Computed values

Y2PtCuAl4 (Amm2); r2SCAN; formation energy -0.8 eV/atom